HSE06 on r2SCAN+rVV10 geometries predicts that a CuInP2S6-type monolayer of CuGaP2Se6 in its polar form (upward-polarized state, vertical D/ε0 field applied, sign positive up, ionic positions fixed) (remark: not checked against measurements) has a calculated band gap under an applied electric field of -2 V/nm of 1.858 eV, a calculated band gap under an applied electric field of 0 V/nm of 1.885 eV and a calculated band gap under an applied electric field of 2 V/nm of 1.876 eV.